Simulation summary

HISS predicts that the Ga_Si defect near the interface of SiO₂ with the polar faces of GaN (depth 3.8 Å in a-SiO₂ from interface 2 with the N face (0001̄) of GaN, site with 4 O neighbours) (remark: one site in one model; shallow levels aren't counted) has a stable charge state for EF from EV to EC in GaN of -1 e.